Compound; Space group; Case; Functional; Remark; Result
a-In–Ga–Zn–O with cation ratio In:Ga:Zn = 10:1:1; -; "In atom (bonded to 5 O; 3.60 Å from the defect) at interstitial H (charge -1; as H on metal; nearest metals In at 1.9 Å, In at 2.3 Å, In at 2.9 Å, Ga at 3.1 Å and Ga at 3.4 Å)"; HSE06 on r²SCAN geometries; "such values missed their lab check, which had only other elements; a learned potential made the glass; usually not the lowest form at this charge"; ¹¹⁵In quadrupole coupling C_Q (eQV_zz/h) 257 MHz
amorphous In-Ga-Zn oxide (In:Ga:Zn = 3:1:2); -; "In atom (bonded to 4 O; to 5 O without the defect; 3.61 Å from the defect) at interstitial H (charge -1; as a hydroxyl; nearest metals Zn at 2.5 Å, Ga at 2.9 Å, In at 2.9 Å, Ga at 2.9 Å and In at 3.0 Å)"; DFT-r2SCAN; "such values missed their lab check, which had only other elements; a learned potential made the glass; it may ionize in a larger cell; metals trap two of the electrons, and in HSE06 such forms are almost never as stable as charge +1; the sign means little, as η is near 1"; "¹¹⁵In quadrupole coupling C_Q (eQV_zz/h) -301 MHz; EFG tensor asymmetry 0.96"
BN; F-43m; C on N's site, in the growth that favours it most, with chemical potentials relative to the elements of 0 eV for C and -2.47 eV for N; r²SCAN with HSE06 band edges; "the defect may not keep this charge in a larger cell; not checked against measurements"; E_form at the VBM (q = +1) 2.67 eV
an isolated pair of neutral V and Lu atoms; -; lowest electronic state found, relative to the separate atoms; scalar-relativistic CCSD(T); "not checked against measurements; less sure, as one determinant describes the pair poorly"; potential energy of interaction with the atoms 1.8 Å apart 1.860 eV
dissociation step *CCHCHCCO → *CCHCHC + *CO on the (211) facet of Rh; -; -; harmonic transition-state theory on rev-vdW-DF2; this method missed its lab check on barriers; "log10 of the rate constant of the forward reaction in s⁻¹ at 200 °C 8.2; log10 of the rate constant of the forward reaction in s⁻¹ at 300 °C 9.1; log10 of the rate constant of the forward reaction in s⁻¹ at 400 °C 9.7; log₁₀(k_−1/s⁻¹), reverse step, per site with θ = 1 for each reacting adsorbate, T = 300 °C -0.3"
4H-SiC; -; magnesium on the silicon site adjacent to a carbon monovacancy, Si_h–C_k site pair, total magnetization 1 μ_B (q = +1) and 0 μ_B (q = 0); HSE06 + one-dimensional multiphonon theory; "near or past the s-wave limit, so it only shows fast capture; such values missed their lab check badly, and real capture can be far faster"; "σp (direct multiphonon, 300 K, q = 0) 3.1e-14 cm²; σp (direct multiphonon, 150 K, q = 0) 4.5e-14 cm²; σp (direct multiphonon, 450 K, q = 0) 2.4e-14 cm²; hole trapping coefficient at 300 K via direct multiphonon emission, trap charge state 0 prior to capture 2.8e-07 cm³/s; Ea of the hole-capture cross-section σp(T) around 300 K (initial charge state q = 0) -0.01 eV"
gas-phase dissociative ionization e⁻ + 1,2,4,5-C6H2F4 → C6HF4⁺ (SMILES Fc1[c]c(F)c(F)cc1F) + H + 2 e⁻; -; parent molecule: 1,2,4,5-tetrafluorobenzene; B2GP-PLYP-D3(BJ)//ωB97X-D3(BJ); "this method's mean absolute error is over its lab check's limit; a ground state's spin is unsure"; thermochemical threshold Eth(0 K) 14.46 eV
bare W(110); -; "reaction ZrCl4 → ZrCl3* + Cl* at a full inhibitor layer of butanethiol (bound by BuSH → C4H9* + S* + ½ H2; 2.7 per nm²), 1.48 nm² cell, gas at 10 Pa"; transition-state theory on r²SCAN+rVV10; "not checked against measurements; from a constrained structure, not a true saddle; the inhibitors move aside, over an unknown barrier; the product can fall back, so it assumes a further step that takes 1 s; the top may be a constrained point on the way into the layer; with estimated vibrations"; "base-10 logarithm of the per-site net rate in s⁻¹ at 150 °C, assuming no competing reactions -3.7; base-10 logarithm of the per-site net rate in s⁻¹ at 250 °C, assuming no competing reactions -5.6; base-10 logarithm of the per-site net rate in s⁻¹ at 350 °C, assuming no competing reactions -6.9"
surface-hydroxylated α-Al2O3(0001) with bridge-bonded OH at an areal density of 15.3 nm⁻²; -; "band of the O-H stretch of hydrogen-bonded OH bonded to two Al (the highest in wavenumber of 4 such; one mode per cell) at the reacting site before the step O-H* + O-MoF5* → (O)2MoF4* + HF (earlier: MoF6 binds at O-H and loses F as HF), cell area 1.4 nm²"; rev-vdW-DF2; -; mean internuclear distance r of the bonds taking part in the stretch 0.969 Å
gas-phase ion-pair formation e⁻ + ZnMe(NEt2) → Zn(NEt2)⁺ + CH3⁻ + e⁻; -; -; PBE0-D3(BJ)//ωB97X-D3(BJ); not checked against measurements; thermochemical threshold Eth(0 K) 10.22 eV
RhB; P63/mmc; -; RPBE; not checked against measurements; "electron-phonon coupling parameter 0.163; transport electron-phonon coupling constant λtr along a 0.183; transport electron-phonon coupling constant λtr along c 0.156; logarithmic average phonon frequency ω_log 22.9 meV"
bare ruthenium(0001); -; "reaction CoCp(CO)2 → C7H4CoO2* + H* (by C-H scission; CoCp(CO)2 = dicarbonyl(cyclopentadienyl)cobalt), 1.01 nm² supercell"; r²SCAN+rVV10; not checked against measurements; reaction energy from the separated reactants to the adsorbed products -3.81 eV
As substituting for one Mo atom 0.7 Å beneath the stepped Mo(321) surface; -; -; rev-vdW-DF2; -; "vertical position of As above the clean surface's outermost atoms -0.50 Å; deviation of the arsenic atom from the regular lattice position 0.32 Å; As–Mo NN distance 2.62 Å; Bader charge on As -0.66 e; maximum displacement of the host atoms 0.09 Å"
a-Al2O3/a-SiO2 stack; -; "O atom (bonded to 3 Al at 1.79 to 1.84 Å; 2.5 Å from the defect's centre; 5.2 Å into the amorphous Al2O3 from the interface) at an O vacancy (charge -2; 4.4 Å into the amorphous Al2O3 from the interface) in a stack"; r²SCAN ΔSCF on HSE06 geometries; "atoms' shifts narrowly missed their lab check; one small model of the interface; includes a wider rearrangement of the stack"; ΔEB(O 1s) referenced to the average line position inside the a-Al2O3 layer without the defect -1.27 eV
(101) face of alpha-cristobalite SiO2 carrying 4.9 hydroxyls per square nanometre as single silanols; -; "surface O atom (bonded to H and Si, and to Ga of the adsorbate; donating an H bond to O; 0.1 Å below the adsorbate-free surface's top heavy atom) beside the adsorbed product of the step O-GaEt2* + H2O → O-GaEt(OH)* + C2H6 (earlier: GaEt3 binds at O-H and loses Et as C2H6), θ = 0.61 nm⁻²"; r²SCAN+rVV10; the product may have lower forms; "O–H bond length 0.97 Å; O–Si bond length 1.68 Å; O–Ga bond length to the adsorbate 2.16 Å; hydrogen-bond distance from the donated H to the O acceptor 2.30 Å"
vacant O site near the boundary between non-crystalline HfO2 and non-crystalline SiO2; -; 2.7 Å from interface 1 in a-HfO2, coordinated by 3 Hf; TASK; "one site in one model; includes a wider rearrangement of the stack; not converged with the cell's size; a lower structure may be missing; the same calculation in HSE06 missed its lab check"; (+2/+1) charge transition level above the a-HfO2 VBM 3.67 eV